tetragonal YAu2Ga2 [I4/mmm], (100) surface plane, 4.0 Å thin film
functional: LDA
mean density of states in a window of roughly ±0.2 eV centred on EF: 0.658 states/eV per atom

orthorhombic TaAsTe [Immm], (001) surface plane, 12.9 Å thin film
functional: MS0
remark: doubtful
mean density of states in a window of roughly ±0.2 eV centred on EF: 0.620 states/eV per atom

tetragonal TaVW4 [P4/mmm], (110) surface plane, 8.9 Å thin film
functional: HSE12+SOC
mean density of states in a window of roughly ±0.2 eV centred on EF: 0.411 states/eV per atom

TaTi2Si3 [P2/m]
functional: PBEsol
mean density of states in a window of roughly ±0.2 eV centred on EF: 0.605 states/eV per atom
G_VRH: 61.36 GPa
E_Hill: 162.4 GPa
polycrystalline Poisson's ratio ν (Hill average): 0.324
vL (polycrystal): 5.872 km s⁻¹
speed of sound (shear waves, polycrystal): 2.999 km s⁻¹

CoNiCu3, slab cut parallel to the (11-20) plane, ~7 Å thick, outermost Co replaced by Pt
functional: r²SCAN
mean density of states in a window of roughly ±0.2 eV centred on EF: 0.571 states/eV per atom
spin polarization near EF: -33.70 %
largest atomic spin magnetic moment: 1.931 μB

monoclinic AuAg3 [C2/m], (010) surface plane, 5.7 Å thin film
functional: r²SCAN+D3(BJ)
mean density of states in a window of roughly ±0.2 eV centred on EF: 0.306 states/eV per atom

tetragonal MgPt5Al2 [I4/mmm], (100) surface plane, 6.0 Å thin film
functional: r²SCAN
remark: doubtful
mean density of states in a window of roughly ±0.2 eV centred on EF: 0.531 states/eV per atom

cubic La2NiGa6 [Fm-3m], (110) surface plane, 9.4 Å thin film
functional: r²SCAN
mean density of states in a window of roughly ±0.2 eV centred on EF: 0.409 states/eV per atom

tetragonal Fe4Co3Pd [I4_1/amd], (110) surface plane, 10.2 Å thin film
functional: PBEsol
mean density of states in a window of roughly ±0.2 eV centred on EF: 0.818 states/eV per atom
spin polarization near EF: -64.35 %
largest atomic spin magnetic moment: 3.016 μB

Ta5Pd [Cmmm], (010) surface, 6.7 Å film
functional: BEEF-vdW
remark: doubtful
mean density of states in a window of roughly ±0.2 eV centred on EF: 1.336 states/eV per atom

cubic V3Mo [Fm-3m], (110) surface plane, 4.2 Å thin film
functional: WC
mean density of states in a window of roughly ±0.2 eV centred on EF: 1.657 states/eV per atom

tetragonal TaRh8 [I4/mmm], (110) surface plane, 11.4 Å thin film
functional: PBEsol
mean density of states in a window of roughly ±0.2 eV centred on EF: 1.371 states/eV per atom